Calculated properties

- GeSiO4 (P21/c), (010) surface, 6.6 Å film: DFT-PBE average nearest-neighbor distance 1.773 Å, vertical distance between the film's topmost and bottommost nuclei 6.256 Å, shortest nearest-neighbor distance 1.714 Å
- Zn5S3Se2 (R3m), (11-20) surface plane, film thickness 5.8 Å: DFT-PBEsol average nearest-neighbor distance 2.292 Å, vertical distance between the film's topmost and bottommost nuclei 4.290 Å, shortest nearest-neighbor distance 2.238 Å